compound & space group & method & main component V$_{zz}$ of the EFG tensor at Sr [×10²¹ V/m²] & (V$_{xx}$ − V$_{yy}$)/V$_{zz}$ at the Sr site & magnitude of the Sr quadrupole coupling constant [MHz] & highest zero-field quadrupole resonance frequency of the Sr nuclei [MHz] \\
\hline
MoO$_{6}$Sr$_{2}$V & Pmmm & r2SCAN+U & -2.09 & 0.58 & 15.4 & 2.50 \\